When Na3Cd2TaO6 (space group C2/m, monoclinic) is calculated with r2SCAN meta-GGA, the theoretical density is 6.31 g/cm³, the energy relative to competing phases is 38 meV/atom and the energy of cohesion is 4.59 eV atom⁻¹. When AlCH (space group P4/nmm, tetragonal) is calculated with rev-vdW-DF2, the magnetization M is 0.0 μ_B/atom.